With SevenNet-l3i5+D3(BJ) (machine-learned potential), we obtain for NbCuO3 in R-3c (+1% biaxial strain in the (0001) plane) a strain energy of 1.905 meV/atom and a mean in-plane stress σ_∥ (positive = tensile) of 2.688 GPa.
Calculations on Zn5MgO6 in Cm (+2.4% uniaxial strain along [001]) with rigid-ion Morse (force field) yield a strain energy of 2.310 meV/atom and a σ (uniaxial, tension positive) of 2.689 GPa.
Calculations on SnGeSi6O16 in C2 (+1% biaxial strain in the (010) plane) with rigid-ion Morse (force field) yield a strain energy of 0.240 meV/atom and a mean in-plane stress σ_∥ (positive = tensile) of 0.246 GPa.
With MACE-MPA-0 (machine-learned potential), we obtain for AlGaO3 in R32 (+2% biaxial strain in the (0001) plane) a strain energy of 11.10 meV/atom and a mean in-plane stress σ_∥ (positive = tensile) of 9.251 GPa.
Calculations on VTi2CN2 in P-3m1 (+1.6% uniaxial strain along [0001], other dimensions held) with PET-MAD-S 1.6 (machine-learned potential) yield a strain energy of 3.277 meV/atom and a σ (uniaxial, tension positive) of 6.891 GPa.
Calculations on LuKS2 in R-3m (+3% biaxial strain in the (10-10) plane, other dimensions held) with DFT (PBEsol) yield a strain energy of 14.72 meV/atom and a mean in-plane stress σ_∥ (positive = tensile) of 3.053 GPa.
With SevenNet-l3i5+D3(BJ) (machine-learned potential), we obtain for NbTaLi2O6 in C2 (+2.4% uniaxial strain along [010]) a strain energy of 3.298 meV/atom and a σ (uniaxial, tension positive) of 3.729 GPa.
Calculations on Zn2CdO3 in Cm (+0.75% shear strain between [100] and [010]) with PET-OMAD-S (machine-learned potential) yield a strain energy of 0.058 meV/atom and a shearing stress (τ) of 0.189 GPa.
With DFT (PBE), we obtain for ZrHfO4 in P-4m2 (+2% uniaxial strain along [110]) a strain energy of 5.548 meV/atom and a σ (uniaxial, tension positive) of 7.931 GPa.
With DFT (PBEsol), we obtain for ZrCoBi in F-43m (+0.75% uniaxial strain along [110]) a strain energy of 0.521 meV/atom and a σ (uniaxial, tension positive) of 1.206 GPa.
With EAM (force field), we obtain for NiCoFe2 in P4/mmm (+1% biaxial strain in the (001) plane) a strain energy of 0.594 meV/atom and a mean in-plane stress σ_∥ (positive = tensile) of 0.855 GPa.
With MACE-MPA-0 (machine-learned potential), we obtain for V2Al5 in P4/mbm (+1% uniaxial strain along [100]) a strain energy of 1.004 meV/atom and a σ (uniaxial, tension positive) of 2.036 GPa.
Calculations on Sr2MnCoO6 in P4/mmm (-1.6% biaxial strain in the (100) plane) with MACE-MPA-0 (machine-learned potential) yield a strain energy of 3.187 meV/atom and a mean in-plane stress σ_∥ (positive = tensile) of -2.814 GPa.
With PBE+D3, we obtain for wurtzite InN (+2% biaxial strain in the (10-10) plane) a strain energy of 7.777 meV/atom and a mean in-plane stress σ_∥ (positive = tensile) of 4.143 GPa.
With DFT (PBE), we obtain for a nanosheet of GaInSe2 (+1.6% uniaxial strain in its plane, at right angles to a shortest lattice vector) a strain energy of 1.271 meV/atom and an in-plane uniaxial stress (+ tensile, − compressive) of 0.846 N/m.
With MACE-MPA-0 (machine-learned potential), we obtain for Pt3Ir5Mo7W in Pm (+2% uniaxial strain along [001], other dimensions held) a strain energy of 8.915 meV/atom and a σ (uniaxial, tension positive) of 9.176 GPa.
With PBE+D3(BJ), we obtain for Bi2Sb4Se2Te7 in C2/m (+2.4% uniaxial strain along [010]) a strain energy of 2.780 meV/atom and a σ (uniaxial, tension positive) of 1.231 GPa.
Calculations on MoW3O12 in Pmm2 (-2.4% biaxial strain in the (001) plane) with MACE-MPA-0 (machine-learned potential) yield a strain energy of 21.44 meV/atom and a mean in-plane stress σ_∥ (positive = tensile) of -9.683 GPa.
With GFN1-xTB (tight binding), we obtain for In2PAs in F-43m (-2.4% biaxial strain in the (001) plane) a strain energy of 6.032 meV/atom and a mean in-plane stress σ_∥ (positive = tensile) of -1.509 GPa.
With CHGNet 0.3.0+D3(BJ) (machine-learned potential), we obtain for Hf2TiVO8 in Cm (-0.75% uniaxial strain along [001]) a strain energy of 0.327 meV/atom and a σ (uniaxial, tension positive) of -1.026 GPa.
With DFT (PBE), we obtain for Sn4CuAg11 in Pmm2 (+2.4% biaxial strain in the (001) plane) (remark: doubtful) a strain energy of 6.355 meV/atom.
With PET-OMat-S (machine-learned potential), we obtain for Al2Ni4MoNb in P4/mmm (+1.5% shear strain between [001] and [100]) a strain energy of 0.691 meV/atom and a shearing stress (τ) of 1.134 GPa.
Calculations on Zn5Mg3O8 in Pm (+1% uniaxial strain along [001]) with MACE-MPA-0 (machine-learned potential) yield a strain energy of 0.414 meV/atom and a σ (uniaxial, tension positive) of 1.085 GPa.
With MACE-MPA-0 (machine-learned potential), we obtain for AuGa3 in Amm2 (+4.5% shear strain between [010] and [100]) a strain energy of 0.815 meV/atom and a shearing stress (τ) of 0.304 GPa.
With PBE+D3(BJ), we obtain for Mo2SSe2Te in P3m1 (-1.6% biaxial strain in the (0001) plane) a strain energy of 7.538 meV/atom and a mean in-plane stress σ_∥ (positive = tensile) of -3.718 GPa.
Calculations on AgTaO3 in Pm-3m (-3% biaxial strain in the (001) plane, other dimensions held) with CHGNet 0.3.0 (machine-learned potential) yield a strain energy of 38.85 meV/atom and a mean in-plane stress σ_∥ (positive = tensile) of -17.70 GPa.
Calculations on SiC in Imm2 (-4.5% biaxial strain in the (001) plane, other dimensions held) with GFN1-xTB (tight binding) yield a strain energy of 69.90 meV/atom and a mean in-plane stress σ_∥ (positive = tensile) of -23.41 GPa.
Calculations on Ga2TeSe in P-3m1 (+2% biaxial strain in the (0001) plane, other dimensions held) with PBE+D3(BJ) yield a strain energy of 6.080 meV/atom and a mean in-plane stress σ_∥ (positive = tensile) of 1.849 GPa.
With Tersoff (force field), we obtain for Ge3Si in Cm (+3% biaxial strain in the (001) plane, other dimensions held) a strain energy of 22.69 meV/atom and a mean in-plane stress σ_∥ (positive = tensile) of 5.183 GPa.
Calculations on Ti3ZrO8 in Cm (+4.5% shear strain between [001] and [010]) with DFT (PBE) (remark: doubtful: the cells may differ in a second way, such as a distortion that only some of them made, so their differences needn't come from the stated change) yield a strain energy of 3.587 meV/atom.
Calculations on Zn8S5Se3 in P3m1 (+3% biaxial strain in the (0001) plane) with Stillinger-Weber (force field) yield a strain energy of 15.44 meV/atom and a mean in-plane stress σ_∥ (positive = tensile) of 3.920 GPa.
With r2SCAN meta-GGA, we obtain for Ge3Si5 in Cmm2 (+1.6% uniaxial strain along [010], other dimensions held) a strain energy of 2.877 meV/atom and a σ (uniaxial, tension positive) of 2.816 GPa.